First-principles data

We ran PET-OMAD-S (machine-learned potential) on the Nb-Mo compound NbMo (Pm-3m) and found that its Hill-averaged shear modulus GH is 56.79 GPa, its Young's modulus (Voigt–Reuss–Hill average) is 155.7 GPa, its total energy with respect to the Imm2 structure is -26.36 meV/atom, its polycrystalline Poisson's ratio ν (Hill average) is 0.371, its longitudinal wave speed cL in a polycrystal is 5.365 km s⁻¹ and its transverse wave speed cT in a polycrystalline solid is 2.429 km s⁻¹.
We ran MACE-MPA-0 (machine-learned potential) on MgCdPbSnTe4 (P2/m) and found that its Hill-averaged shear modulus GH is 19.21 GPa, its Young's modulus (Voigt–Reuss–Hill average) is 49.95 GPa, its polycrystalline Poisson's ratio ν (Hill average) is 0.300, its longitudinal wave speed cL in a polycrystal is 3.213 km s⁻¹, its transverse wave speed cT in a polycrystalline solid is 1.717 km s⁻¹ and its elastic Debye temperature θD is 181.8 K.